ceria (CeO$_2$) by HSE06 → frequency of the highest optical mode at Γ with LO–TO splitting 587 cm⁻¹, Γ-point LO phonon wavenumber 587 cm⁻¹; vs measured: zone-centre LO phonon = 585 cm⁻¹ (fluorite)
rocksalt CoO by optB88-vdW (remark: the same as without the splitting, since it is a metal in optB88-vdW) → frequency of the highest optical mode at Γ with LO–TO splitting 372 cm⁻¹; vs measured: zone-centre LO phonon = 552 cm⁻¹ (rock-salt, 298 K, IR reflectance)
wurtzite BeO by PBE+D3 → frequency of the highest optical mode at Γ with LO–TO splitting 1090 cm⁻¹; vs measured: zone-centre LO phonon = 1097 cm⁻¹ (wurtzite (bromellite), E1)
chalcopyrite CuGaS$_2$ by HSE06 → frequency of the highest optical mode at Γ with LO–TO splitting 396 cm⁻¹
B1 PbSe by r²SCAN+rVV10 → frequency of the highest optical mode at Γ with LO–TO splitting 148 cm⁻¹, Γ-point LO phonon wavenumber 148 cm⁻¹; vs measured: zone-centre LO phonon = 133 cm⁻¹ (NaCl type, 300 K)
calcite-type FeBO$_3$ by HSEsol → frequency of the highest optical mode at Γ with LO–TO splitting 1408 cm⁻¹
tetragonal BiOCl in P4/nmm by RPBE (remark: it relaxed far from the starting structure) → frequency of the highest optical mode at Γ with LO–TO splitting 500 cm⁻¹
cubic BaZrO3 in Pm-3m by HSEsol → frequency of the highest optical mode at Γ with LO–TO splitting 717 cm⁻¹
MnWO₄ in P2/c, #13 by PBE → frequency of the highest optical mode at Γ with LO–TO splitting 795 cm⁻¹
orthorhombic WTe$_2$ by vdW-DF2 (remark: the same as without the splitting, since it is a metal in vdW-DF2) → frequency of the highest optical mode at Γ with LO–TO splitting 210 cm⁻¹
C in Fd$\bar{3}$m by LDA → frequency of the highest optical mode at Γ with LO–TO splitting 1323 cm⁻¹; vs measured: zone-centre LO phonon = 1332 cm⁻¹ (diamond)
T′-Nd$_2$CuO$_4$ in I4/mmm by PBE+D3 (remark: the same as without the splitting, since it is a metal in PBE+D3) → frequency of the highest optical mode at Γ with LO–TO splitting 505 cm⁻¹
ZrSiS in P4/nmm by MS2 (remark: the same as without the splitting, since it is a metal in MS2) → frequency of the highest optical mode at Γ with LO–TO splitting 348 cm⁻¹
rocksalt TmTe in Fm$\bar{3}$m, 4f in valence by LDA (remark: the same as without the splitting, since it is a metal in LDA) → frequency of the highest optical mode at Γ with LO–TO splitting 139 cm⁻¹; vs measured: zone-centre LO phonon = 146 cm⁻¹ (IR reflectivity)
rocksalt KF by PBE0 → frequency of the highest optical mode at Γ with LO–TO splitting 315 cm⁻¹, Γ-point LO phonon wavenumber 315 cm⁻¹; vs measured: zone-centre LO phonon = 324 cm⁻¹
B1 RbBr by r²SCAN+D3 → frequency of the highest optical mode at Γ with LO–TO splitting 129 cm⁻¹, Γ-point LO phonon wavenumber 129 cm⁻¹; vs measured: zone-centre LO phonon = 127 cm⁻¹ (infrared reflectivity oscillator fit)
zincblende InP by PBE+D3 → frequency of the highest optical mode at Γ with LO–TO splitting 333 cm⁻¹, Γ-point LO phonon wavenumber 333 cm⁻¹; vs measured: zone-centre LO phonon = 345 cm⁻¹ (zincblende)
diamond-cubic Ge by AM05 (remark: the same as without the splitting, since it has no polar mode) → frequency of the highest optical mode at Γ with LO–TO splitting 286 cm⁻¹; vs measured: zone-centre LO phonon = 301 cm⁻¹ (diamond, 298 K)
KEuGeS$_4$ in P2$_1$ by optB86b-vdW (remark: the same as without the splitting, since it is a metal in optB86b-vdW) → frequency of the highest optical mode at Γ with LO–TO splitting 396 cm⁻¹
perovskite YTiO$_3$ in Pnma by HSE06+D3 → frequency of the highest optical mode at Γ with LO–TO splitting 711 cm⁻¹
t-Na$_3$SbS$_4$ by r²SCAN0 → frequency of the highest optical mode at Γ with LO–TO splitting 423 cm⁻¹
Li$_3$NiCoMnO$_6$ in C2 by PBE+D3 → frequency of the highest optical mode at Γ with LO–TO splitting 630 cm⁻¹
cubic EuF$_2$ by rVV10 (remark: the same as without the splitting, since it is a metal in rVV10) → frequency of the highest optical mode at Γ with LO–TO splitting 279 cm⁻¹; vs measured: zone-centre LO phonon = 347 cm⁻¹ (fluorite, 298 K)
CrBr3 in R-3 by B3LYP (remark: it relaxed far from the starting structure) → frequency of the highest optical mode at Γ with LO–TO splitting 301 cm⁻¹